Computed values

When MgCdHg$_2$Se$_4$ (space group P3m1) (-1% biaxial strain in the (0001) plane) is calculated with DFT (r2SCAN), the relative change in the (0001) interplanar spacing is 0.903 %. We ran r²SCAN+D3(BJ) on Pd$_3$SeS$_5$ (space group R3) (-2% biaxial strain in the (0001) plane) and found that its relative change in the (0001) interplanar spacing is 4.834 %.